Computed values

1. C₈H₂O₃Br₂ (P1̄): r2SCAN+rVV10 first-neighbor distance r(C–H) 1.08 Å, first-neighbor distance r(C–O) 1.20 Å, minimum C–C interatomic distance 1.38 Å, first-neighbor distance r(C–Br) 1.88 Å
2. Sr3Sn2N2 (I4/mmm): r2SCAN meta-GGA first-neighbor distance r(Sn–N) 2.05 Å, first-neighbor distance r(Sr–N) 2.54 Å, first-neighbor distance r(Sr–Sn) 3.48 Å
3. TaNbFe₂B₂ (Amm2): r2SCAN meta-GGA minimum B–B interatomic distance 1.81 Å, first-neighbor distance r(Fe–B) 2.36 Å, first-neighbor distance r(Ta–B) 2.37 Å, first-neighbor distance r(Nb–B) 2.38 Å
4. tetragonal erbium pyrogermanate: r2SCAN meta-GGA first-neighbor distance r(Ge–O) 1.74 Å, first-neighbor distance r(Er–O) 2.20 Å
5. La2CuGa3 (Pmm2): r2SCAN meta-GGA first-neighbor distance r(Cu–Ga) 2.45 Å, minimum Ga–Ga interatomic distance 2.51 Å, first-neighbor distance r(La–Ga) 3.28 Å
6. Ba₂InGaN (P2₁/m): r2SCAN+rVV10 first-neighbor distance r(Ga–N) 1.88 Å, first-neighbor distance r(Ba–N) 2.70 Å, first-neighbor distance r(In–Ga) 2.70 Å
7. La2IrIn8 (P4/mmm): r2SCAN meta-GGA first-neighbor distance r(Ir–In) 2.78 Å, minimum In–In interatomic distance 2.93 Å, first-neighbor distance r(La–In) 3.31 Å
8. Ni₂Al₂Se₅ (P3̄m1): r2SCAN+rVV10 first-neighbor distance r(Al–Se) 2.31 Å, first-neighbor distance r(Ni–Se) 2.47 Å
9. Ba2LaF8 (Immm): r2SCAN meta-GGA first-neighbor distance r(La–F) 2.37 Å, first-neighbor distance r(Ba–F) 2.68 Å, minimum F–F interatomic distance 2.70 Å
10. Pd₃SnO₆ (Cmmm): r2SCAN meta-GGA first-neighbor distance r(Pd–O) 1.97 Å, first-neighbor distance r(Sn–O) 2.15 Å
11. AmCl₄ (P1̄): r2SCAN+rVV10 minimum Cl–Cl interatomic distance 2.09 Å, first-neighbor distance r(Am–Cl) 2.70 Å
12. CaTiO(PO₄) (C2/c): r2SCAN+U first-neighbor distance r(P–O) 1.54 Å, first-neighbor distance r(Ti–O) 1.88 Å, first-neighbor distance r(Ca–O) 2.22 Å
13. Ir2S3 (R-3c): r2SCAN meta-GGA first-neighbor distance r(Ir–S) 2.35 Å
14. MgVF₆ (P1̄): r2SCAN+U first-neighbor distance r(V–F) 1.84 Å, first-neighbor distance r(Mg–F) 1.97 Å
15. Y3ScZn4 (R-3m): r2SCAN meta-GGA first-neighbor distance r(Y–Zn) 2.95 Å, first-neighbor distance r(Sc–Zn) 2.99 Å
16. Ag₅Al₃ (Pmm2): r2SCAN meta-GGA first-neighbor distance r(Ag–Al) 2.76 Å, minimum Ag–Ag interatomic distance 2.77 Å
17. niobium pentaiodide (NbI₅) (P2₁/c): r2SCAN+rVV10 first-neighbor distance r(Nb–I) 2.64 Å
18. Fr₅CuO₂Se (P4/mmm): r2SCAN+rVV10 first-neighbor distance r(Cu–O) 1.78 Å, first-neighbor distance r(Fr–O) 2.97 Å, first-neighbor distance r(Fr–Se) 3.91 Å
19. Cd2SnGeAs4 (I-42m): r2SCAN+rVV10 first-neighbor distance r(Ge–As) 2.46 Å, first-neighbor distance r(Cd–As) 2.61 Å, first-neighbor distance r(Sn–As) 2.65 Å
20. Ca₂LaNi₈Pt (R3̄m): r2SCAN meta-GGA minimum Ni–Ni interatomic distance 2.42 Å, first-neighbor distance r(Ni–Pt) 2.61 Å, first-neighbor distance r(La–Ni) 2.89 Å, first-neighbor distance r(Ca–Ni) 2.94 Å
21. TaNi₂Ru (I4/mmm): r2SCAN meta-GGA minimum Ni–Ni interatomic distance 2.59 Å, first-neighbor distance r(Ta–Ru) 2.59 Å
22. Nb₄VW₃ (Pmmm): r2SCAN meta-GGA first-neighbor distance r(Nb–W) 2.76 Å, first-neighbor distance r(Nb–V) 2.79 Å
23. Ca₃Rh₆As₅ (Pmmn): r2SCAN meta-GGA first-neighbor distance r(Rh–As) 2.39 Å, first-neighbor distance r(Ca–As) 2.97 Å
24. C₁₂H₈Cl₂N₄Pd (P2₁/c): r2SCAN+rVV10 first-neighbor distance r(C–H) 1.08 Å, first-neighbor distance r(C–N) 1.16 Å, minimum C–C interatomic distance 1.38 Å, first-neighbor distance r(Pd–N) 2.01 Å, first-neighbor distance r(Pd–Cl) 2.32 Å